## clean Mo(110) surface, surface Mo atom (bonded to H and 10 Mo, and to Al of the adsorbate; 0.1 Å above the adsorbate-free surface's top heavy atom) beside reacted AlHMe2 (split into CH3Al (on Mo), H (on Mo) and CH3 (on Mo)), surface coverage 0.89 nm⁻²
r²SCAN+rVV10 results
remark: other products may be lower
bond length Mo-H: 1.94 Å
shortest bond length Mo-Mo: 2.68 Å
longest bond length Mo-Mo: 3.17 Å
bond length Mo-Al (to the adsorbate): 2.94 Å